First-principles data

Ir6Zn3ZrAl2 in Immm
functional: r2SCAN+SOC
mean density of states in a window of roughly ±0.4 eV centred on EF: 0.233 states/eV per atom

NbSi2Ta5 in #115
functional: DFT-r2SCAN
mean density of states in a window of roughly ±0.4 eV centred on EF: 0.892 states/eV per atom
largest normal-mode wavenumber at the simulation cell's Brillouin-zone center: 267.9 cm⁻¹